hybrid DFT (HSE06) gives a complex of a Ti atom occupying an Al lattice site and a H interstitial defect in wurtzite aluminium nitride (charge -1, spin 1/2, about Cs symmetry, nucleus: Al with 4 N at 1.85 to 1.91 Å, 3.22 Å from the atom with the most spin) (remark: the isotropic part lacks core polarization) an isotropic component of the aluminum-27 hyperfine interaction of 11.1 MHz and a ²⁷Al dipolar hyperfine coupling b (A∥ = a_iso + 2b) of 1.03 MHz. PBEsol on HSE06 geometries predicts that a complex of a Hf atom occupying an Al lattice site and a vacant Al site in α-aluminium oxide (space group R-3c) (charge -3, spin 1/2, about C1 symmetry, nucleus: Al with 6 O at 1.86 to 1.95 Å, part of the defect, 3.58 Å from the atom with the most spin) (remark: the isotropic part lacks core polarization) has an isotropic component of the aluminum-27 hyperfine interaction of 1.54 MHz and a ²⁷Al dipolar hyperfine coupling b (A∥ = a_iso + 2b) of 0.52 MHz.